DFT results

Task: estimate the GGA-PBEsol result for Ba2CoNiN2 (Pmmm).
Answer: net moment 0.00 μB/atom